DFT results

Crystal & Symmetry & System & Theory & Remark & Formation energy [eV] \\
\hline
Ta3Si2 & P4/mbm & neutral hydrogen interstitial (H_i), 30-atom supercell, Si-rich conditions & DFT-r2SCAN & - & 0.3 \\
In2GaAl2N5 & I-4m2 & neutral aluminum antisite on the indium site (Al_In), relative to the pure elements, supercell of 50 atoms & DFT-HSE06 & doubtful: it includes the strain energy of another functional's geometry & -3.1 \\
Sn6Ge7Si3 & Pm & neutral germanium antisite on the tin site (Ge_Sn) (site 3 of 6), relative to the pure elements, supercell of 32 atoms & DFT-r2SCAN & - & -0.3 \\
TeAs2 & P-3m1 & neutral vacant tellurium site (Va_Te) (6-fold site), 63-atom supercell, Te-rich conditions & rev-vdW-DF2 & doubtful: it includes the strain energy of another functional's geometry & 1.8 \\
Pt4Ag5 & I4/mmm & neutral vacant platinum site (Va_Pt), 27-atom supercell, Ag-rich conditions & DFT-HSE06 & doubtful: it includes the strain energy of another functional's geometry & 0.9 \\
La9ScSn2 & P4/mmm & neutral lanthanum interstitial (La_i), relative to the pure elements, supercell of 24 atoms & DFT-r2SCAN & - & 1.2 \\
Ti3Ta2NbRu6 & I4mm & neutral Ti vacancy (site 3 of 3), 24-atom cell, from the pure elements & r2SCAN-L & doubtful: it includes the strain energy of another functional's geometry & 1.6 \\
MnZnTi2O6 & R3 & neutral zinc antisite on the titanium site (Zn_Ti) (site 2 of 2), relative to the pure elements, supercell of 40 atoms & DFT-HSE06 & doubtful: it includes the strain energy of another functional's geometry & 6.3 \\
Pt3TeS5 & - & neutral vacant sulfur site (Va_S) (site 3 of 5) in a sheet, relative to the pure elements, supercell of 27 atoms & MACE-MPA-0 (machine-learned potential) & - & 1.8 \\
CaBe2Ge2-type YIr2Si2 & - & neutral yttrium antisite on the iridium site (Y_Ir) (5-fold site), relative to the pure elements, supercell of 30 atoms & PET-OMat-S (machine-learned potential) & - & 3.5 \\
LiScTi2O6 & Pmc2_1 & neutral titanium antisite on the scandium site (Ti_Sc), relative to the pure elements, supercell of 40 atoms & DFT-r2SCAN & - & 2.2 \\
Hf9In2Al & P4/mmm & neutral aluminum antisite on the indium site (Al_In), relative to the pure elements, supercell of 24 atoms & DFT-r2SCAN & - & -0.2 \\